DFT results

Task: estimate the PET-OMat-S (machine-learned potential) result for a neutral Ta antisite on the Se site (Ta(Se)) in monoclinic Nb4TaSe2S2 (space group C2/m) (27-atom cell, chemical potentials of the pure elements).
Answer: formation energy E_f 3.5 eV

Q: What does SevenNet-l3i5 (machine-learned potential) give for a neutral vacancy on the Sr sublattice (V(Sr)) (next to 4 Rh and 4 Si) in tetragonal Rh2Sr2GeSi (space group P4mm) (24-atom cell, chemical potentials of the pure elements) (remark: doubtful: it relaxed to a cell whose proportions differ from the given one's by over 8%)?
A: The formation energy E_f is 1.5 eV.

Q: What does HSE06 give for a neutral vacancy on the C sublattice (V(C)) (site 6 of 7) in orthorhombic TiNb2Hf4C7 (space group Imm2) (28-atom cell, chemical potentials of the pure elements) (remark: doubtful: it includes the strain energy of another functional's geometry)?
A: The formation energy E_f is 0.6 eV.

Q: What does HSE06 give for a neutral Ge vacancy in TiGeO4 (space group I41md) (48-atom cell, from the pure elements) (remark: doubtful: it includes the strain energy of another functional's geometry)?
A: The formation energy E_f is 12.5 eV.

Task: estimate the PBEsol result for a neutral vacancy on the Zn sublattice (V(Zn)) in rhombohedral ZnSnGe2O6 (space group R3) (40-atom cell, chemical potentials of the pure elements).
Answer: formation energy E_f 0.6 eV

Task: estimate the r²SCAN+rVV10 result for a neutral vacancy on the Te sublattice (V(Te)) (site 3 of 4) in triclinic MoTiW2Te8 (space group P1) (24-atom cell, chemical potentials of the pure elements).
Answer: formation energy E_f 3.3 eV

Task: estimate the r2SCAN result for a neutral In antisite on the Al site (In(Al)) (site 2 of 5) in monoclinic Al5In2As5Sb2 (space group Cm) (42-atom cell, chemical potentials of the pure elements).
Answer: formation energy E_f 0.5 eV

Task: estimate the rMS-RPBEl result for a neutral vacancy on the Sn sublattice (V(Sn)) (site 3 of 6) in trigonal Sn6GeSi5 (space group P3m1) (36-atom cell, chemical potentials of the pure elements) (remark: doubtful: it includes the strain energy of another functional's geometry).
Answer: formation energy E_f 0.3 eV